- GaAlV2Sc2As2 [P2_1], 2 + 2 superlattice: PET-OMAD-S (machine-learned potential) ΔEf -0.50 eV/atom
- Ti2ZrHfGe4 [Pmm2], 1 + 1 superlattice: PET-MAD-S 1.6 (machine-learned potential) ΔEf -0.48 eV/atom